Crystal  Symmetry  Theory  Remark  Result
LaIn3  I4/mmm  r²SCAN  -  electrons per atom (filled shells, La 5d) 2.5; band centre from the Fermi level (filled shells, La 5d) -1.94 eV; electrons per atom (filled shells, La 4f) 0.1; band centre from the Fermi level (filled shells, La 4f) -1.27 eV; electrons per atom (filled shells, In 5s) 1.2; band centre from the Fermi level (filled shells, In 5s) -4.99 eV
La4Co2Ag  Cmcm  r²SCAN  metallic, and in good metals electrons carry most of the heat  bulk over shear modulus 3.04; longitudinal sound speed 2.96 km/s; transverse sound speed 1.41 km/s; mean sound speed 1.59 km/s; Debye temperature 159 K; minimum lattice thermal conductivity 0.36 W/(m K)
monoclinic Mg2Pd3Au2  C2/m, No. 12  r²SCAN  -  reflectance (450 nm) 53 %; reflectance (550 nm) 54 %; reflectance (633 nm) 57 %; reflectance (650 nm) 58 %
Ca3NiGa3Si2  P-62m  r²SCAN  -  shear modulus 50.0 GPa; Young's modulus 121 GPa; Poisson ratio 0.21; density 4.26 g/cm³; hydrostatic bulk modulus 69.2 GPa; universal anisotropy index 0.29